Simulation summary

| Compound | Space group | System | Functional | Remark | Result |
|---|---|---|---|---|---|
| PtLiAu2 | P2/m | - | PBEsol | - | average distance from the Li site to its 12 nearest neighbors 2.804 Å |
| WMoN$_{2}$ | #156 | ε_[11$\bar{2}$0] = +1%, uniaxial | PBEsol | - | average DOS within approximately ±0.2 eV of the Fermi level 0.682 states/eV per atom |
| GeBi2Te4 | - | sheet, +1.6% uniaxial strain in its plane, at right angles to a shortest lattice vector | PBE | - | strain-induced change in total energy 1.286 meV per atom; uniaxial stress (tension positive) 1.212 N/m; harmonic average of the effective mass of holes over crystal directions 0.674 m0 |
| Pd$_{4}$Au$_{3}$Ag | #12 | - | MACE-MPA-0 (machine-learned potential) | - | formation energy per atom -0.06 eV/atom |
| Zn2STe | R3m | +2.25% uniaxial strain along [0001], other dimensions held | PBEsol | - | strain-induced change in total energy 4.251 meV per atom; uniaxial stress (tension positive) 2.389 GPa |
| HfZrO4 | P-4m2 | +2% biaxial strain in the (001) plane | PBEsol | - | lattice constant a 3.641 Å; cell parameter along the c axis 5.115 Å; calculated density 8.174 g/cm3; average nearest-neighbor distance 2.086 Å; minimum first-shell coordination distance d$_{min}$ of Zr 2.091 Å; longest Zr–X distance (X = first-shell neighbor) 2.091 Å |
| Be$_{4}$Zn$_{4}$S$_{7}$Se | #156 | - | PBE | - | harmonic average of the effective mass of holes over crystal directions 0.432 m0 |
| aluminum tantalate | #13 | - | PBEsol | doubtful: it includes the strain energy of another functional's geometry | energy relative to the P$\bar{4}$m2 phase -186.2 meV per atom |